Computed values

We ran LDA on NaTaN2 [R-3m, rhombohedral] and found that its hole effective mass mh* harmonically averaged over directions is 0.340 m₀.

In the lab, unstrained GaP (F-43m) shows a shear modulus of 56.5 GPa and a Young's modulus of 140 GPa. In the lab, unstrained GaP (zincblende, F-43m) shows a hole mass of 0.5 m_e (300 K). When zinc-blende GaP [F-43m, cubic] (+1.2% biaxial strain in the (001) plane) is calculated with GGA-PBEsol, the hole effective mass mh* harmonically averaged over directions is 0.197 m₀, the GH is 52.39 GPa, the Young's modulus (Voigt–Reuss–Hill average) is 129.0 GPa, the total energy per atom referenced to zero strain is 2.404 meV atom⁻¹ and the half-trace of the in-plane stress tensor (compression negative) is 1.548 GPa.

When rutile-type SiO2 (-1.2% uniaxial strain along [110]) is calculated with GLLB-SC, the hole effective mass mh* harmonically averaged over directions is 1.417 m₀.

As measured, unstrained ZnTe (zincblende, F-43m) has a hole mass of 0.68 m_e (300 K). We ran optB86b-vdW on cubic ZnTe (-2.4% biaxial strain in the (001) plane) and found that its hole effective mass mh* harmonically averaged over directions is 0.178 m₀, its total energy per atom referenced to zero strain is 6.674 meV atom⁻¹ and its half-trace of the in-plane stress tensor (compression negative) is -1.595 GPa.

We ran optB88-vdW on cubic perovskite CsCdF3 (remark: doubtful) and found that its hole effective mass mh* harmonically averaged over directions is 1.041 m₀.

When ScAlN2 [P4/mmm, tetragonal] is calculated with GGA-PBE, the hole effective mass mh* harmonically averaged over directions is 0.287 m₀.

We ran GGA-PBEsol on Al2PSb [P-4m2, tetragonal] (+0.75% uniaxial strain along [001]) and found that its hole effective mass mh* harmonically averaged over directions is 0.233 m₀, its GH is 35.99 GPa, its Young's modulus (Voigt–Reuss–Hill average) is 91.51 GPa, its stiffness matrix element C11 is 123.5 GPa and its stiffness matrix element C12 is 27.51 GPa.

When SrMg2Sb2 [P-3m1, trigonal] (on the lattice of CaMg2Sb2) is calculated with r²SCAN, the hole effective mass mh* harmonically averaged over directions is 0.256 m₀.

When zinc-blende BP is calculated with PBEsol+D3(BJ), the hole effective mass mh* harmonically averaged over directions is 0.278 m₀.

When GaAlP2 [P3m1] is calculated with r²SCAN, the hole effective mass mh* harmonically averaged over directions is 0.343 m₀.

When rock-salt CaO [Fm-3m] (-0.8% uniaxial strain along [111]) is calculated with GGA-PBEsol, the hole effective mass mh* harmonically averaged over directions is 0.814 m₀, the total energy per atom referenced to zero strain is 0.586 meV atom⁻¹ and the longitudinal stress in uniaxial tension (+) or compression (−) is -1.492 GPa.

When GaAl2BN4 [I-42m, tetragonal] (-0.8% biaxial strain in the (100) plane) is calculated with rVV10, the hole effective mass mh* harmonically averaged over directions is 0.611 m₀.

When AlBN2 [P-4m2, tetragonal] (+2% biaxial strain in the (110) plane) is calculated with optB88-vdW, the hole effective mass mh* harmonically averaged over directions is 0.703 m₀, the total energy per atom referenced to zero strain is 8.887 meV atom⁻¹ and the half-trace of the in-plane stress tensor (compression negative) is 8.640 GPa.

When YLuP2O8 [I-4m2, tetragonal] is calculated with mBJ (remark: doubtful), the hole effective mass mh* harmonically averaged over directions is 4.243 m₀.

We ran revPBE on PbCdSe2 [R-3m, rhombohedral] and found that its hole effective mass mh* harmonically averaged over directions is 0.491 m₀.

We ran GGA-PBEsol on K4ZnAs2 [R-3m, rhombohedral] (at 0.5 GPa) (remark: doubtful) and found that its hole effective mass mh* harmonically averaged over directions is 2.149 m₀.

We ran r2SCAN+rVV10 on 2H-SnS2 [P-3m1] (+1.5% biaxial strain in the (0001) plane) and found that its hole effective mass mh* harmonically averaged over directions is 0.550 m₀, its total energy per atom referenced to zero strain is 5.098 meV atom⁻¹ and its half-trace of the in-plane stress tensor (compression negative) is 2.321 GPa.

When InScN2 [P-4m2, tetragonal] is calculated with GGA-PBEsol, the hole effective mass mh* harmonically averaged over directions is 1.117 m₀, the GH is 44.19 GPa, the Young's modulus (Voigt–Reuss–Hill average) is 120.0 GPa, the stiffness matrix element C11 is 232.0 GPa and the stiffness matrix element C12 is 75.98 GPa.

We ran LDA on KAs4O6I [P6/mmm, hexagonal] and found that its hole effective mass mh* harmonically averaged over directions is 0.769 m₀.

We ran GGA-PBEsol on wurtzite SiGe [P63mc, hexagonal] (-1.6% biaxial strain in the (0001) plane) (remark: doubtful: the gap is so narrow that the bands may be inverted) and found that its hole effective mass mh* harmonically averaged over directions is 0.183 m₀.

We ran LAK on YScGaN3 [P3m1] and found that its hole effective mass mh* harmonically averaged over directions is 0.694 m₀.

Experimentally, InP (F-43m) at ambient pressure has a hole mass of 0.64 m_e (density-of-states) and a shear modulus of 33 GPa. Experimentally, InP (cubic ZnS structure, F-43m) at ambient pressure has a C12 of 57.6 GPa. Experimentally, InP (zincblende, F-43m) at ambient pressure has a Young's modulus of 92 GPa (single crystal, 300 K, any direction within (111) plane, derived from measured elastic constants, ultrasound velocity) and a C11 of 101.1 GPa (300 K). We ran GGA-PBEsol on cubic InP [F-43m, cubic] (at 6 GPa) and found that its hole effective mass mh* harmonically averaged over directions is 0.158 m₀, its GH is 31.07 GPa, its Young's modulus (Voigt–Reuss–Hill average) is 83.92 GPa, its stiffness matrix element C11 is 118.8 GPa and its stiffness matrix element C12 is 80.85 GPa.

We ran GGA-PBE on InAlN2 [R3m] and found that its hole effective mass mh* harmonically averaged over directions is 0.319 m₀.

When antifluorite Na2Se is calculated with GGA-PBE, the hole effective mass mh* harmonically averaged over directions is 0.727 m₀.

We ran GGA-PBEsol on CaCd2As2 [P-3m1, trigonal] (remark: doubtful: the gap is so narrow that the bands may be inverted) and found that its hole effective mass mh* harmonically averaged over directions is 0.067 m₀.

We ran LDA on GaBP2 [P3m1, trigonal] (+3.6% biaxial strain in the (0001) plane, other dimensions held) and found that its hole effective mass mh* harmonically averaged over directions is 0.304 m₀, its total energy per atom referenced to zero strain is 31.58 meV atom⁻¹ and its half-trace of the in-plane stress tensor (compression negative) is 8.492 GPa.

We ran GGA-PBE on tetragonal PtS (-2.25% uniaxial strain along [001], other dimensions held) (remark: doubtful) and found that its hole effective mass mh* harmonically averaged over directions is 0.400 m₀.

When cubic CaF2 is calculated with PBE+D3(BJ), the hole effective mass mh* harmonically averaged over directions is 1.964 m₀.

We ran PBE+D3(BJ) on Na3As-type Na3Sb (+2% biaxial strain in the (0001) plane, other dimensions held) and found that its hole effective mass mh* harmonically averaged over directions is 0.179 m₀.

When PbSb2O6 [P-31m, trigonal] (+2% biaxial strain in the (0001) plane) is calculated with GLLB-SC, the hole effective mass mh* harmonically averaged over directions is 0.800 m₀.

In the lab, CdS (P63mc) at ambient pressure shows a hole mass of 0.8 m_e (density-of-states). We ran r²SCAN on greenockite (CdS) (at 6 GPa) and found that its hole effective mass mh* harmonically averaged over directions is 0.388 m₀.

When rock-salt BaS [Fm-3m, cubic] (+1.5% biaxial strain in the (111) plane) is calculated with RPBE, the hole effective mass mh* harmonically averaged over directions is 0.645 m₀.